{"compound": "wurtzite ZnO", "system": "Ag_Zn–Ga_Zn, in its lowest form at each charge", "method": "HSE06", "remark": "not checked against measurements", "ΔE_f (q = 0) at a hydrostatic volume change ΔV/V_0 = -1.5% [meV]": 99, "ΔE_f (q = 0) at a hydrostatic volume change ΔV/V_0 = +1.5% [meV]": -97, "ΔE_form (-2% biaxial strain, (001) plane, q = 0) [meV]": 129, "ΔE_form (+2% biaxial strain, (001) plane, q = 0) [meV]": -160, "formation energy at -1% strain under [100] uniaxial stress relative to the unstrained crystal, charge state 0, energetically most favourable orientation [meV]": 16, "formation energy at +1% strain under [100] uniaxial stress relative to the unstrained crystal, charge state 0, energetically most favourable orientation [meV]": -29}